Within r2SCAN+U+rVV10, monoclinic C2H7FeO8P [#14] is found to have a net spin moment of 0.00 μB/atom.
hexagonal NbRuAs [#189] was studied in DFT-r2SCAN, where its net spin moment equals 0.15 μB/atom.
Within r2SCAN+U+rVV10, monoclinic CdVCl4 [#12] is found to have a net spin moment of 0.00 μB/atom.
tetragonal InVBr2F [#123] was studied in r2SCAN+U, where its net spin moment equals 0.00 μB/atom.
monoclinic Yb3TaO6 [#12] was studied in DFT-r2SCAN, where its net spin moment equals 0.10 μB/atom.
BaRh4O8 [R-3m] was studied in DFT-r2SCAN, where its net spin moment equals 0.00 μB/atom.
Within r2SCAN+U, Li2NiNpO6 [P1] is found to have a net spin moment of 0.10 μB/atom.
trigonal SrCaRu2O8 [#164] was studied in DFT-r2SCAN, where its net spin moment equals 0.00 μB/atom.
Within r2SCAN+rVV10, cubic Cs2NaGdI6 [#225] is found to have a net spin moment of 0.70 μB/atom.
orthorhombic Fe2CoSnC [#65] was studied in DFT-r2SCAN, where its net spin moment equals 0.00 μB/atom.
Within DFT-r2SCAN, tetragonal SrNiS2 [#129] is found to have a net spin moment of 0.00 μB/atom.
Within r2SCAN+rVV10, orthorhombic Fr2Mn3S4 [#72] is found to have a net spin moment of 0.00 μB/atom.
Within r2SCAN+U, monoclinic Ba2CoMnAl2F14 [#15] is found to have a net spin moment of 0.10 μB/atom.
trigonal Cs3LiPu2Br9 [#164] was studied in r2SCAN+rVV10, where its net spin moment equals 0.73 μB/atom.
Within r2SCAN+rVV10, CuSbF5 [C2/c] is found to have a net spin moment of 0.00 μB/atom.
Within DFT-r2SCAN, tetragonal Cr3Rh4Ge [#139] is found to have a net spin moment of 0.00 μB/atom.